Formula & Symmetry & Case & Functional & Result \\
\hline
Ti$_2$Rh$_2$Ni$_2$GaAl & P$\bar{4}$m2, No. 115 & neutral aluminum antisite on the gallium site (Al$_{Ga}$), 32-atom cell & TM & density of states within about 0.4 eV of the Fermi level 0.842 states/eV per atom \\
MoTaNbAlC$_3$ & Pm, No. 6 & - & BEEF-vdW & density of states within about 0.4 eV of the Fermi level 0.375 states/eV per atom \\
SrCoSi & P4/nmm, No. 129 & neutral vacancy on the silicon sublattice (V$_{Si}$), 24-atom cell & LDA & density of states within about 0.4 eV of the Fermi level 0.757 states/eV per atom \\
HfNbCoSi$_2$ & C2/m, No. 12 & silicon-site gallium (Ga$_{Si}$) (next to 3 Co, 4 Hf, 1 Nb and 1 Si), 1 in 12 & PBEsol & density of states within about 0.4 eV of the Fermi level 0.615 states/eV per atom \\
FePt$_4$ & I4/m, No. 87 & - & LDA & density of states within about 0.4 eV of the Fermi level 1.237 states/eV per atom; spin polarisation near the Fermi level -12.52 %; largest spin moment on one atom 2.959 μB \\
TiV$_2$N & P4/nmm, No. 129 & - & r²SCAN & density of states within about 0.4 eV of the Fermi level 0.770 states/eV per atom \\
TiMoReS6 & - & sheet & LDA & density of states within about 0.4 eV of the Fermi level 0.197 states/eV per atom \\
Mg$_3$La$_3$PdAu$_2$ & P31m, No. 157 & neutral vacancy on the gold sublattice (V$_{Au}$), 54-atom cell & rSCAN & density of states within about 0.4 eV of the Fermi level 0.826 states/eV per atom \\